According to B2GP-PLYP-D3(BJ)//ωB97X-D3(BJ), the gas-phase ion-pair formation e⁻ + Nb(NtBu)F → NbF⁻ + NtBu⁺ (rearranged) + e⁻ (remark: not checked against measurements; a ground state's spin is unsure) has a thermochemical reaction threshold ΔE(0 K) of 10.88 eV.

According to PBE0-D3(BJ)//ωB97X-D3(BJ), the gas-phase dissociative electron attachment e⁻ + C2F5CN → CF2CF2CN + F⁻ (parent molecule: pentafluoropropionitrile) (remark: not checked against measurements) has a thermochemical reaction threshold ΔE(0 K) of 1.92 eV.